Compound  Symmetry  Case  Method  Remark  Result  measured
BaAg2F8  I422, No. 97  -  DFT (PBEsol)  -  a-axis lattice constant 5.724 Å; volumetric mass density 4.306 g cm⁻³; average nearest-neighbour interatomic distance 1.985 Å  -
WSTe  P-3m1, No. 164  (0001) in-plane biaxial strain of +0.8%  rev-vdW-DF2  -  strain-induced change in total energy 1.491 meV/atom; mean in-plane stress (negative in compression) 1.626 GPa  -
MgCaNi2P2  P-3m1, No. 164  -  DFT (PBEsol)  -  cell volume per atom 14.9 Å³/atom  -
TiGeO4  I-4m2, No. 119  (110) in-plane biaxial strain of -2.4%  HSE06 hybrid DFT  -  calculated minimum direct energy gap 4.281 eV; strain-induced change in total energy 11.51 meV/atom; mean in-plane stress (negative in compression) -7.137 GPa  -
γ-Sr2GeSe4  -  -  r2SCAN meta-GGA  -  softest optical mode frequency at q = 0 (negative if unstable) 32.20 cm^-1; average ε∞ 5.408; directionally averaged long-wavelength refractive index 2.325  -
Na2TaBiO6  R3, No. 146  at a pressure of 2 GPa  HSE06 hybrid DFT  -  calculated minimum direct energy gap 3.205 eV  -
Mg2Sc2Pd  I4/mmm, No. 139  -  DFT (PBEsol)  -  formation energy -0.37 eV/atom  -
RbScGeBr2Cl4  C2, No. 5  -  DFT (PBEsol)  -  modulus of rigidity (Hill average) 4.61 GPa; polycrystalline Young's modulus (Hill) 12.53 GPa; frequency of the highest optical mode at Γ in the computed cell 300.9 cm^-1; ΔE_mix vs. P312 RbScGeCl6 and P312 RbScGeBr6 -1.309 meV/atom; Poisson's ratio νH in the Hill approximation 0.359; polycrystalline P-wave velocity 2.686 km s⁻¹  -
LuScTa2O8  P2, No. 3  -  DFT-LDA  -  modulus of rigidity (Hill average) 58.92 GPa; polycrystalline Young's modulus (Hill) 156.6 GPa; frequency of the highest optical mode at Γ in the computed cell 827.6 cm^-1; ΔE_mix vs. P2/c ScTaO4 and P2/c LuTaO4 15.98 meV/atom; Poisson's ratio νH in the Hill approximation 0.329; polycrystalline P-wave velocity 5.210 km s⁻¹  -
TiNb2Si2C5  P3m1, No. 156  cell parameters taken from ZrNb2Si2C5  SevenNet-0 (machine-learned potential)  -  softest optical mode frequency at q = 0 (negative if unstable) 64.91 cm^-1  -
Sc4HfTiIn6  I4/mmm, No. 139  (001) in-plane biaxial strain of +1.5%  DFT (PBEsol)  without LO-TO splitting  highest phonon wavenumber at q = 0 (without LO–TO splitting) 244 cm^-1  -
Ba4PtP  P2/m, No. 10  -  DFT-LDA  -  density of states N(E) averaged over approximately EF ± 0.2 eV 0.693 states/eV per atom  -
ZrTe2  P2_1/m, No. 11  -  DFT (PBEsol)  -  cell volume per atom 27.9 Å³/atom  -
Pb3ZnS3Se  P3m1, No. 156  -  MACE-MPA-0 (machine-learned potential)  without LO-TO splitting  highest phonon wavenumber at q = 0 (without LO–TO splitting) 270 cm^-1  -
KLiTe  P-6m2, No. 187  -  DFT (PBEsol)  doubtful  mh* (harmonic average over directions) 0.727 m0  -
Ti2InS  R3m, No. 160  -  r2SCAN meta-GGA  -  cell volume per atom 17.7 Å³/atom  -
V2NiPd5  I4/mmm, No. 139  -  DFT (PBEsol)  -  cell volume per atom 13.7 Å³/atom  -
HfZrRh2As2  P-4m2, No. 115  -  DFT (PBEsol)  -  elastic stiffness coefficient c13 133.4 GPa; elastic stiffness coefficient c33 228.8 GPa; elastic stiffness coefficient c44 73.93 GPa; Poisson's ratio νH in the Hill approximation 0.333; polycrystalline P-wave velocity 5.105 km s⁻¹; shear sound speed (polycrystalline) 2.554 km s⁻¹  -
Cd2Al2Se3Te2  P-3m1  -  rVV10  -  bulk modulus K 34 GPa  -
AlSb  P6_3/mmc, No. 194  (0001) in-plane biaxial strain of +1%  r2SCAN meta-GGA  -  density of states N(E) averaged over approximately EF ± 0.2 eV 0.319 states/eV per atom; average band velocity magnitude at EF 8.374 10⁵ m/s; mean in-plane stress (negative in compression) 0.564 GPa  -
Cu5Al  F-43m, No. 216  -  HSE06 hybrid DFT  -  density of states N(E) averaged over approximately EF ± 0.2 eV 0.363 states/eV per atom  -
Sc8In  I4/mmm, No. 139  -  r2SCAN-L  -  cell volume per atom 24.0 Å³/atom  -
CsK2InCl4  P2/m, No. 10  -  DFT (PBEsol)  -  bulk modulus K 18 GPa  -
ordered Mg0.5Zn0.5Te  Pmn2_1, No. 31  -  PET-OMat-S (machine-learned potential)  -  formation energy -0.67 eV/atom  -
BaAgZn2Ga  Imm2, No. 44  at a pressure of 2 GPa  r2SCAN meta-GGA  -  longest Ag bond length in the first coordination shell 2.640 Å; relative volume change -3.480 %  -
ZrTiN2O  Fmm2, No. 42  -  DFT (PBEsol)  doubtful: it relaxed to a cell whose proportions differ from the given one's by over 8%  frequency of the highest optical mode at Γ in the computed cell 851.4 cm^-1; ΔE_mix vs. I4/mmm Zr2N2O and I4/mmm Ti2N2O 26.42 meV/atom  -
CdCo2P2  I4/mmm  +1.5% biaxial strain in the (100) plane  r2SCAN meta-GGA  -  c lattice constant 8.961 Å; volumetric mass density 7.239 g cm⁻³; average nearest-neighbour interatomic distance 2.359 Å; shortest center-to-vertex distance in the P coordination polyhedron 2.218 Å; longest P bond length in the first coordination shell 2.255 Å; out-of-plane strain ε⊥ for the (100) orientation -1.426 %  -
KZrF5  Immm, No. 71  -  DFT (PBEsol)  -  Debye temperature from elastic constants 261.8 K  -
rutile SnO2  P42/mnm  -3.6% biaxial strain in the (100) plane, other dimensions held  DFT (PBEsol)  -  calculated energy gap 1.94 eV  unstrained SnO2 (P42/mnm): band gap = 3.6 eV (bulk)
KI2  R-3m, No. 166  -  DD-r2SCANH  -  calculated minimum direct energy gap 2.928 eV  -
MgBiS2Br  C2/m, No. 12  -  DFT (PBEsol)  -  conduction-band effective mass 0.40 m0  -
Ca2AuCuP2  P-6m2, No. 187  -  v2-sregTM  -  density of states N(E) averaged over approximately EF ± 0.2 eV 0.206 states/eV per atom  -